Computed values

With GGA-PBEsol, we obtain for Na2Si2Se5 (Cmcm, orthorhombic) (ε_biax = -1.5% in the (100) plane) a hole effective mass mh* harmonically averaged over directions of 0.780 mₑ, an energy relative to the unstrained structure of 1.349 meV per atom and a ⟨σ∥⟩ (tension positive) of -0.442 GPa.
When unstrained TiO2 (anatase, I41/amd) is measured, the hole mass is 0.8 m_e (298 K). Calculations on titania (P3_121, trigonal) (uniaxial strain ∥ [0001]: -1%) with GFN1-xTB (tight binding) (remark: doubtful) yield a hole effective mass mh* harmonically averaged over directions of 2.602 mₑ.
With LDA, we obtain for BaHI (P4/nmm) (+3.38% shear strain between [100] and [001]) a hole effective mass mh* harmonically averaged over directions of 0.645 mₑ, an energy relative to the unstrained structure of 1.948 meV per atom and a σ_shear of 0.707 GPa.
With PW91, we obtain for BaCu2O2 (I4_1/amd, tetragonal) (ε_biax = -4.5% in the (100) plane) a hole effective mass mh* harmonically averaged over directions of 0.771 mₑ.
Calculations on ordered Sn0.5Ge0.5O2 (P-42_1m, tetragonal) with GGA-PBEsol yield a hole effective mass mh* harmonically averaged over directions of 1.424 mₑ.
With r²SCAN, we obtain for ordered LuIn0.5Ga0.5O3 (R3, rhombohedral) (remark: doubtful) a hole effective mass mh* harmonically averaged over directions of 3.050 mₑ.
Calculations on a sheet of InGaTe2 with PW91 yield a hole effective mass mh* harmonically averaged over directions of 2.468 mₑ.
Calculations on AuScO2 (P63/mmc) (-1.5% biaxial strain in the (0001) plane) with GGA-PBEsol yield a hole effective mass mh* harmonically averaged over directions of 0.558 mₑ, an energy relative to the unstrained structure of 4.466 meV per atom and a ⟨σ∥⟩ (tension positive) of -3.390 GPa.